Crystal & System & Theory & Remark & Energy to desorb the etch product [eV] \\
\hline
fluorinated α-Al2O3(0001), θ(F) = 10.2 nm⁻² & reaction Al(PEt3)* + 3 F* → Al vacancy + AlF3(PEt3)(g) at a top Al atom (originally bonded to 3 F and 3 O), reconstructed surface, 1.37 nm² cell & RPBE//r2SCAN+rVV10 & not checked against measurements; the surface has many rebuilt forms, and lower ones may exist & 2.35 \\
fluorinated bixbyite Y2O3(111), with 3.1 F per nm² & reaction Y(NMe2)2* + F* → Y vacancy + YF(NMe2)2(g) at a top Y atom (originally bonded to 3 O and 3 F), 1.94 nm² cell & ωB97M-V//r2SCAN+rVV10 & not checked against measurements; a state may be metastable & 7.84 \\
amorphous GaF3 & reaction Ga(NH3)2* + 3 F* → Ga vacancy + GaF3(NH3)2(g) at a top Ga atom (originally bonded to 5 F), 1.39 nm² cell & ωB97M-V//r2SCAN+rVV10 & not checked against measurements; one site of one small amorphous model & 3.78 \\
α-AlF3(01-12) at its sixfold site & reaction Al(NMe3)2* + 3 F* → Al vacancy + AlF3(NMe3)2(g) at a top Al atom (originally bonded to 6 F), 1.92 nm² cell & HSE06-D3(BJ)//r2SCAN+rVV10 & not checked against measurements; a state may be metastable & 3.60 \\
(100)-oriented MgO with a clean surface & reaction MgCl2(CH3CN)* + 2 H* (on O) → Mg vacancy holding 2 H + MgCl2(CH3CN)(g) at a top Mg atom (originally bonded to 5 O), 1.41 nm² supercell & HSE06-D3(BJ)//r2SCAN+rVV10 & not checked against measurements; a state may be metastable & 3.08 \\
β-ZrF4(100) plus one ZrF4 formula unit & reaction Zr(acnac)* + 3 F* → ZrF3(acnac)(g) (acnac = 4-iminopent-2-en-2-olate) at the added Zr atom (originally bonded to 6 F), 1.54 nm² supercell & RPBE//r2SCAN+rVV10 & not checked against measurements & -0.02 \\